With r2SCAN-D4//ωB97X-D3(BJ), we obtain for the gas-phase dissociative ionization e⁻ + Cr(CO)5(CNMe) → Cr(CO)4(CNMe)⁺ + CO + 2 e⁻ (CNMe: methyl isocyanide) (remark: the double hybrid and the other functionals disagree; a ground state's spin is unsure) a thermochemical reaction threshold ΔE(0 K) of 9.49 eV.

With ωB97M-V/C-PCM//B3LYP-D4 with no outer waters, we obtain for aqueous [WOCl(OH)$_2$(H$_2$O)$_2$] + H⁺ + e⁻ ⇌ [WCl(OH)$_3$(H$_2$O)$_2$] (remark: the same calculation in ωB97M-V/SMD missed its lab check) an E°_red (vs. SHE) of -0.56 V.